yttrium- and gadolinium-doped Pca2_1 ZrO2 with the two dopants on 3.12% and 3.12% of the cation sites respectively and 1.56% of the O sites vacant for charge compensation, stress-free, one quasi-random Zr30YGdO63 cell; DFT (r2SCAN) (remark: not checked against measurements); direction-averaged optical permittivity: 4.96
tetragonal (P42/nmc) HfO2 with Al on 6.25% of the cation sites, Gd on 6.25% of the cation sites and compensating vacancies on 3.12% of the O sites, stress-free, one quasi-random Hf28Al2Gd2O62 cell; DFT (PBEsol) (remark: not checked against measurements; the tetragonal cell is distorted, and is tetragonal only on average); direction-averaged optical permittivity: 4.96
polar Pca2₁ phase of HfO2 with 12.5 cat.% Y and 6.25 cat.% Mo, stress-free, one quasi-random Hf26Y4Mo2O64 cell; DFT (PBEsol) (remark: not checked against measurements); direction-averaged optical permittivity: 5.31
monoclinic (P21/c) ZrO2 with Al on 3.12% of the cation sites and Cl on 1.56% of the anion sites, stress-free, one quasi-random Zr31AlO63Cl cell; DFT (PBEsol) (remark: not checked against measurements); direction-averaged optical permittivity: 5.26
polar orthorhombic (Pca21) Hf0.75Zr0.25O2 with Gd on 12.5% of the cation sites and compensating vacancies on 3.12% of the O sites, stress-free, one quasi-random Hf21Zr7Gd4O62 cell; DFT-LDA (remark: not checked against measurements); direction-averaged optical permittivity: 5.10
tetragonal (P42/nmc) Hf0.5Zr0.5O2 co-doped with 6.25 at.% Sr and 12.5 at.% Nb (cation basis), stress-free, one quasi-random Hf13Zr13Nb4Sr2O64 cell; r2SCAN+rVV10 (remark: not checked against measurements; the tetragonal cell is distorted, and is tetragonal only on average); direction-averaged optical permittivity: 4.92
tetragonal (P42/nmc) ZrO2 co-doped with 6.25 at.% Mg and 12.5 at.% Nb (cation basis), stress-free, one quasi-random Zr26Nb4Mg2O64 cell; r2SCAN+rVV10 (remark: not checked against measurements); direction-averaged optical permittivity: 5.16
m-phase ZrO2 (P21/c) containing yttrium at 6.25% and vanadium at 6.25% of all cations, stress-free, one quasi-random Zr28Y2V2O64 cell; hybrid DFT (HSE06) (remark: not checked against measurements); direction-averaged optical permittivity: 4.57
P21/c Hf0.5Zr0.5O2 with 12.5% of the cations replaced by Tm, charge-balanced by O vacancies at 3.12% site concentration, stress-free, one quasi-random Hf14Zr14Tm4O62 cell; DFT-LDA (remark: not checked against measurements); direction-averaged optical permittivity: 4.98
polar Pca2₁ phase of HfO2 with 6.25 cat.% La and 6.25 cat.% V, stress-free, one quasi-random Hf28La2V2O64 cell; r2SCAN+rVV10 (remark: not checked against measurements); direction-averaged optical permittivity: 4.93
monoclinic (P21/c) HfO2 with Sc on 6.25% of the cation sites and P on 6.25% of the cation sites, stress-free, one quasi-random Hf28Sc2P2O64 cell; r2SCAN+rVV10 (remark: not checked against measurements); direction-averaged optical permittivity: 4.42
N-doped tetragonal (P42/nmc) Hf0.5Zr0.5O2 with N on 3.12% of anion sites and charge-compensating O vacancies on 1.56% of O sites, clamped to the polar phase's (111) plane at +2% biaxial strain, in its own lowest orientation, one quasi-random Hf16Zr16O61N2 cell; DFT-LDA (remark: not checked against measurements; the tetragonal cell is distorted, and is tetragonal only on average); direction-averaged optical permittivity: 5.43
calcium-doped tetragonal Hf0.25Zr0.75O2 (space group P42/nmc) with Ca on 6.25% of its cation sites and compensating vacancies on 3.12% of its O sites, stress-free, one quasi-random Zr23Hf7Ca2O62 cell; DFT-LDA (remark: not checked against measurements; the tetragonal cell is distorted, and is tetragonal only on average); direction-averaged optical permittivity: 5.31
tetragonal (P42/nmc) ZrO2 co-doped with 6.25 at.% Sr and 6.25 at.% W (cation basis), stress-free, one quasi-random Zr28Sr2W2O64 cell; DFT (r2SCAN) (remark: not checked against measurements; the tetragonal cell is distorted, and is tetragonal only on average); direction-averaged optical permittivity: 5.01